First-principles data

Calculations on the yttrium-nitrogen pair (Y_Hf–N_O) in HfSiO4 (I41/amd) (charge state 0, Cs symmetry) with RPBE at r2SCAN's lattice yield a bond length r(N–Si) in the defect centre of 1.741 Å.